Simulation summary

periclase (MgO), complex of interstitial H and a Ga substitutional on Mg, charge -1, spin 1/2, about C3v symmetry, nucleus: Mg with 1 H at 1.84 Å and 6 O at 2.11 to 2.25 Å, 2.88 Å from the atom with the most spin, mean of 3 alike by hybrid DFT (HSE06) (remark: this charge is never the stable one; the isotropic part lacks core polarization) → principal ²⁵Mg hyperfine value (smallest in size) -1.20 MHz, principal ²⁵Mg hyperfine value (middle in size) -1.27 MHz, principal ²⁵Mg hyperfine value (largest in size) -2.39 MHz